Computed values

Within rev-vdW-DF2, chd adsorbed on Ru(0001) precovered with 5.9 Cl per nm² (1.02 nm² cell, chd: 1,3-cyclohexadiene) is found to have a shortest interfacial C–Ru bond, adsorbate C to surface Ru of 2.23 angstrom, a shortest interfacial H–Ru bond, adsorbate H to surface Ru of 1.86 angstrom, a maximum C-C bond length within the adsorbate of 1.51 angstrom and a C–H bond distance in the adsorbate of 1.17 angstrom. CH3CHCH adsorbed on Al/Ru-terminated RuAl(110) was studied in rev-vdW-DF2 (remark: some starts fell apart, so it may be short-lived), where its shortest interfacial C–Ru bond, adsorbate C to surface Ru equals 2.08 angstrom, its shortest interfacial C–Al bond, adsorbate C to surface Al equals 2.22 angstrom, its longest C-H bond length in the adsorbate equals 1.12 angstrom and its maximum C-C bond length within the adsorbate equals 1.51 angstrom.